Computed values

Formula	Case	Functional	Remark	Result
heavily doped GaP (F-43m) with 3.12% substitution of Ga by Sn ([Sn] = 7.7×10²⁰ cm⁻³)	periodic array of neutral dopants, at the undoped r2SCAN lattice, no spin-orbit coupling	HSE06 on r2SCAN geometries	this method missed its lab check	calculated bandgap shift of the undoped host with the same number of added electrons and a uniform compensating background -0.030 eV
F-43m AlP with [Be_Al] = 1.5×10²¹ cm⁻³ (6.25% of Al sites)	periodic array of neutral dopants, at the undoped r2SCAN lattice, no spin-orbit coupling	r2SCAN	the same calculation in HSE06 missed its lab check	calculated ΔE_g (undoped host, same hole density, jellium background) 0.053 eV; optical mass m_opt with the acceptors replaced by host atoms and jellium at the same hole count 0.672 mₑ; unscreened plasma frequency ħω_p (undoped host, same hole density, compensating jellium) 1.77 eV
MgZnO2 (Pmc21) with 6.25% of the Mg sites occupied by In (1.3×10²¹ cm⁻³)	ordered alloy, periodic array of neutral dopants, at the undoped r2SCAN lattice, no spin-orbit coupling	LAK on r2SCAN geometries	the same calculation in HSE06 missed its lab check	calculated bandgap shift of the undoped host with the same number of added electrons and a uniform compensating background -0.011 eV; increase in the optical gap ΔE_g,opt (undoped host, equal electron density in jellium) 1.085 eV; optical mass of the pristine host at the same free-electron density with compensating jellium 0.504 mₑ; unscreened plasma energy ħω_p of the undoped host at the same electron density in jellium 1.90 eV
4H-SiC (P63mc) with Sb on 0.781% of the C sites (3.8×10²⁰ cm⁻³)	periodic array of neutral dopants, site beside 4 Si (hexagonal), at the undoped r2SCAN lattice, site symmetry 3m, no spin-orbit coupling	TASK on r2SCAN geometries	the same calculation in HSE06 missed its lab check; another form is close in energy, and other methods may prefer it	calculated bandgap shift of the undoped host with the same number of added electrons and a uniform compensating background -0.010 eV; optical mass of the pristine host at the same free-electron density with compensating jellium 0.390 mₑ; unscreened plasma energy ħω_p of the undoped host at the same electron density in jellium 1.16 eV
Ga_Zn-doped Zn2SnO4 (P4122) at 6.25% site fraction, 1.5×10²¹ Ga/cm³	periodic array of neutral dopants, site beside 6 O, at the undoped r2SCAN lattice, site symmetry 2, no spin-orbit coupling	TASK on r2SCAN geometries	the same calculation in HSE06 missed its lab check; another form is close in energy, and other methods may prefer it	calculated bandgap shift of the undoped host with the same number of added electrons and a uniform compensating background -0.055 eV; increase in the optical gap ΔE_g,opt (undoped host, equal electron density in jellium) 1.244 eV; optical mass of the pristine host at the same free-electron density with compensating jellium 0.481 mₑ; unscreened plasma energy ħω_p of the undoped host at the same electron density in jellium 2.10 eV
Mo_Zn-doped Zn2SnO4 (P4122) at 12.5% site fraction, 3.1×10²¹ Mo/cm³	periodic array of neutral dopants, site beside 6 O, at the undoped r2SCAN lattice, no spin-orbit coupling	TASK on r2SCAN geometries	the same calculation in HSE06 missed its lab check	calculated bandgap shift of the undoped host with the same number of added electrons and a uniform compensating background -0.104 eV; increase in the optical gap ΔE_g,opt (undoped host, equal electron density in jellium) 1.738 eV; optical mass of the pristine host at the same free-electron density with compensating jellium 0.605 mₑ; unscreened plasma energy ħω_p of the undoped host at the same electron density in jellium 2.65 eV
heavily thallium-doped Si3Ge (P-4m2) with 4.17% silicon-site substitution (1.5×10²¹ cm⁻³)	ordered alloy, periodic array of neutral dopants, site beside 2 Si and 2 Ge, at the undoped r2SCAN lattice, site symmetry mm2, no spin-orbit coupling	TASK on r2SCAN geometries	the same calculation in HSE06 missed its lab check; another form is close in energy, and other methods may prefer it	calculated ΔE_g (undoped host, same hole density, jellium background) 0.034 eV; optical mass m_opt with the acceptors replaced by host atoms and jellium at the same hole count 0.345 mₑ; unscreened plasma frequency ħω_p (undoped host, same hole density, compensating jellium) 2.45 eV
F-43m BAs with [S_As] = 1.1×10²¹ cm⁻³ (3.12% of As sites)	periodic array of neutral dopants, at the undoped r2SCAN lattice, no spin-orbit coupling	TASK on r2SCAN geometries	the same calculation in HSE06 missed its lab check	calculated bandgap shift of the undoped host with the same number of added electrons and a uniform compensating background -0.020 eV; optical mass of the pristine host at the same free-electron density with compensating jellium 0.347 mₑ; unscreened plasma energy ħω_p of the undoped host at the same electron density in jellium 2.13 eV